formula	symmetry	theory	result
Cs3Dy2TmSe6	No. 12	r2SCAN+rVV10	electron effective mass 0.45 electron masses
RhPt3Sn2	Pmc21	r²SCAN	formation energy -0.38 eV per atom
Sc4B3C4	No. 65	r²SCAN	reflectance (450 nm) 30 %; reflectance (550 nm) 32 %; reflectance (633 nm) 33 %; reflectance (650 nm) 33 %
La4GeSe2S	Imma	r2SCAN+rVV10	mean interband ε2 from 800 to 2500 nm 4.4